Simulation summary

K2SrCeSe4 in P2/m, no. 10 by r2SCAN+rVV10 (remark: without LO-TO splitting) => top optical phonon 188 cm-1
SrBiCuOSe2 in P2_1/m, no. 11, hole transport by r2SCAN + spin-orbit coupling (remark: The undoped crystal's own electrons and holes change the coefficient by 10 μV/K or more up to 10¹⁸ per cm³ at 600 K and up to 10¹⁹ at 900 K, and the second set's often at heavier doping and lower temperature too. Those values, of which some even have their sign reversed, hang on the gap, and on giving electrons and holes the same relaxation time. r2SCAN usually makes a gap too narrow. HSE06 gives these bands a gap of 1.40 eV) => Seebeck coefficient at 600 K (doping 1e+18 per cm³) 682 μV/K, Seebeck coefficient at 600 K (doping 1e+19 per cm³) 525 μV/K, Seebeck coefficient at 600 K (doping 1e+20 per cm³) 329 μV/K, Seebeck coefficient at 600 K (doping 1e+21 per cm³) 144 μV/K
C15 TaCo2, at 300 kelvin by DFT (r2SCAN) => frequency below which heat is carried (50%) 150 cm-1, frequency below which heat is carried (90%) 227 cm-1
SmMgTl in P-62m, no. 189, hole transport by hybrid DFT (HSE06) => highest power factor over relaxation time (300 K) 4.1 ×10¹⁰ W/(m K² s), highest power factor over relaxation time (600 K) 11 ×10¹⁰ W/(m K² s), highest power factor over relaxation time (900 K) 16 ×10¹⁰ W/(m K² s)